First-principles data

- wurtzite GaN, gallium vacancy defect next to a hydrogen interstitial, charge -1, spin 1/2, about C1 symmetry, nucleus: Ga with 4 N at 1.93 to 1.95 Å, 1.93 Å from the atom with the most spin: r²SCAN on HSE06 geometries (remark: the isotropic part lacks core polarization; in a test radical the isotropic part was over 25% off the all-electron value) ⁶⁹Ga isotropic hyperfine coupling -103 MHz, b(⁶⁹Ga) (axial hf term, A∥ = a + 2b) 0.85 MHz